Simulation summary

* AuInO₂ in P6₃/mmc: DFT-r2SCAN compression modulus 140 GPa
* MnTiSe₄ in P2/m: DFT-r2SCAN TD-DFT optical penetration depth δp at λ = 30.4 nm 59.7 nm, TD-DFT optical penetration depth δp at λ = 58.4 nm 17.7 nm, reflectivity at 30.4 nm (TDDFT) 0.06 %, reflectivity at 58.4 nm (TDDFT) 11.2 %
* Ga₅As₃Se₃ in Pmm2: HSE06, on the structure from r²SCAN+rVV10 high-frequency dielectric constant (HSE06) 8.43
* SrSn₃S₄ in Pm: r²SCAN with independent particles and HSE06's gap polarization anisotropy of the absorption onset 0.41 eV, high-frequency dielectric constant ε∞ in the independent-particle approximation 10.52
* Pt₃In₇ in Im-3m: DFT-PBEsol magnetic moment 0.00 μB per atom
* Nb3GaC2 in P63/mmc: DFT-PBEsol electrical resistivity of a square nanowire 8 nm wide at room temperature 60.9 uOhm cm
* AgZnGaSe₃ (011) surface in C222₁: DFT-r2SCAN surface energy σ 0.36 J/m²
* Y₄Ni₃Ge in Pm: DFT-r2SCAN theoretical density 5.99 g/cm3, decomposition energy ΔEd (compound minus competing phases) 39 meV/atom, E_coh 4.82 eV/atom, DOS at EF 0.66 per eV per atom